Calculated properties

Task: estimate the TASK result for the S_O substitutional defect near the interface of amorphous HfO$_2$ on 1L WS$_2$ (0.7 Å into the amorphous HfO2 from interface 1, at a site bonded to 2 Hf) (remark: one site in one model; shallow levels aren't counted).
Answer: stable charge q (E$_F$ at the ML WS$_2$ VBM) 2 e and stable defect charge at E$_C$ − E$_F$ = 0 in 1L WS$_2$ 0.00 e